DFT results

Within transition-state theory on r²SCAN+rVV10, Si3H8 adsorbed on a-SiO2 slab with 4.1 surface OH per nm² (at a gas pressure of 10 Pa, in a 1.45 nm² simulation cell) (remark: not checked against measurements; one patch of a glass that a learned potential made; the slab has a lower form) is found to have a common logarithm of the fraction of sites occupied by the intact molecule at equilibrium at 250 °C, disregarding reactions of -7.6. (tert-butyl)(dimethylamino)dimethylsilane adsorbed on bare TiN(100) surface (at a gas pressure of 10 Pa, in a 1.16 nm² simulation cell) was studied in transition-state theory on rev-vdW-DF2//r²SCAN+rVV10 (remark: not checked against measurements), where its common logarithm of the fraction of sites occupied by the intact molecule at equilibrium at 250 °C, disregarding reactions equals -8.0. Within transition-state theory on optB88-vdW//r²SCAN+rVV10, (dimethylamino)trimethylsilane adsorbed on 0.25 ML O(hcp)/Ru(0001) in the (2×2) phase (at a gas pressure of 10 Pa, in a 1.01 nm² simulation cell) (remark: not checked against measurements) is found to have a common logarithm of the fraction of sites occupied by the intact molecule at equilibrium at 250 °C, disregarding reactions of -5.0. Tris(dimethylamino)silane adsorbed on a full inhibitor layer of butanethiol (bound by BuSH → C4H9* + S* + ½ H2; 2.7 per nm²) on clean (110) facet of W (at a gas pressure of 10 Pa, in a 1.48 nm² simulation cell) was studied in transition-state theory on optB88-vdW//r²SCAN+rVV10 (remark: not checked against measurements; with estimated vibrations), where its common logarithm of the fraction of sites occupied by the intact molecule at equilibrium at 250 °C, disregarding reactions equals -4.6.